First-principles data

PBEsol at r2SCAN's lattice run on 4H-SiC, magnesium–silicon complex (Mg_Si–Si_C), 4H polytype, charge +4, Cs symmetry, local vibrational mode: the highest of 2 found about its light atoms, mostly of atoms other than the defect's Si, in a phonon gap (remark: its lab check passed, but had no case like this; further local modes may be missing) finished: harmonic wavenumber = 657 cm-1
RPBE//r2SCAN+rVV10 run on H-terminated Ge(110) (one H per surface Ge atom), etch step H(g) → H (on the site's own Ge), with the surface's Ge-Ge parted (the first reaction of H• near the Ge-Ge chain bond of (*Ge)(*GeH)2GeH), 1.36 nm² cell (remark: not checked against measurements) finished: reaction energy (from the separated reactants to the product) = -1.08 eV